Calculated properties

## In₂CS (space group P3m1, no. 156), Si_In (4-fold site), (0001) biaxial strain ε_∥ = +1% (ordered-cell indexing), 1 of 18 sublattice sites
WC results
calculated E_LUMO − E_HOMO: 0.000 eV

## indium copper oxide (InCu₇O₄) (space group P2/m, no. 10), Va_Cu⁰ (site 2 of 4), supercell of 24 atoms
LDA results
calculated E_LUMO − E_HOMO: 0.000 eV

## Ga6PAs3Sb2 (space group P1), neutral Ga vacancy (next to 1 As, 2 P and 1 Sb), 24-atom cell
PBEsol+D3(BJ) results
calculated E_LUMO − E_HOMO: 0.000 eV

## SnMg₂SiN₄ (space group I-4, no. 82), Mgᵢ⁰, supercell of 32 atoms
PBE0@PBE results
calculated E_LUMO − E_HOMO: 2.164 eV

## rhombohedral Sb₂Se₃ (space group R-3m, no. 166), Se_Sb⁰, supercell of 35 atoms
r²SCAN+D4 results
calculated E_LUMO − E_HOMO: 0.000 eV

## indium aluminum antimonide (InAl₄Sb₅) (space group Cm, no. 8), Va_Al⁰ (site 1 of 4), supercell of 30 atoms
revTPSS results
calculated E_LUMO − E_HOMO: 0.000 eV

## In₄PAsSb₂ (space group R3m, no. 160), P_Sb⁰ (site 2 of 2), supercell of 32 atoms
r²SCAN results
calculated E_LUMO − E_HOMO: 0.000 eV

## Cd2HgTe3 (space group P3m1), Tl substituting for Hg, 1 in 4
HSE results
calculated E_LUMO − E_HOMO: 0.000 eV